Calculated properties

r2SCAN+rVV10 gives a (100)-oriented surface of LaSbTe [P4/nmm, tetragonal] (a half-occupied layer of LaSbTe termination above LaSbTe) a surface energy γ of 0.97 J/m^2.
r2SCAN predicts that a (101)-oriented surface of BiNi₂Y₅ [I4/mcm, tetragonal] (a half-occupied layer of Y termination above Y and Ni) has a surface energy γ of 1.06 J/m^2.
r2SCAN+rVV10 predicts that the (20-1) surface of C12H8FeN10 [C2/m] (ending in H over H (out of NH), C, C (out of CH), H, half a plane of C, C, H (out of CH), N, N, N (out of NH), 2 C, 2 N and Fe) has a surface energy γ of 0.20 J/m^2.
r2SCAN+rVV10 gives a (010)-oriented surface of NaAu(CN₃S₂)₂·3H₂O [P1̄, triclinic] (H termination above H and O) a surface energy γ of 0.23 J/m^2.
r2SCAN gives the (20-1) surface of Zn(N3)2 [C2] (ending in half a plane of N over N) a surface energy γ of 0.32 J/m^2.
r2SCAN gives the (001) surface of CaSi2B2O8 [Pnma] (ending in CaB2O3 over 2 O) a surface energy γ of 0.94 J/m^2.
r2SCAN+rVV10 gives a (101)-oriented surface of AgY₅Te₄ [I4/m, tetragonal] (a half-occupied layer of Y termination above Te and Y) a surface energy γ of 1.03 J/m^2.
r2SCAN+rVV10 predicts that a (100)-oriented surface of C₄H₆ClCuN₁₀ [P2/c, monoclinic] (H termination above N) has a surface energy γ of 0.10 J/m^2.